First-principles data

Within hybrid DFT (HSE06), Ag2CdSnTe4 (space group I-42m) (uniaxial [001] strain of +2%) is found to have a theoretical Eg (direct) of 0.551 eV.
Within rSCAN, MnPdSeS3 (space group Cm) (+1.6% uniaxial strain along [010]) is found to have a maximum local spin moment of 3.218 μ_B.
Within DFT (PBEsol), C6Si2V3W (space group P3m1) (17% unlike-species pairs, P3m1 ordering) is found to have a cell volume per atom of 11.2 Å^3/atom.
C2PbSi (space group Pmm2) was studied in DFT-LDA (remark: doubtful), where its mean magnitude of the group velocity on the Fermi surface equals 6.679 10⁵ m/s.